GaSbBr6, 2D sheet, +6% equibiaxial in-plane strain; PBEsol+D3(BJ); ionization energy 7.0 eV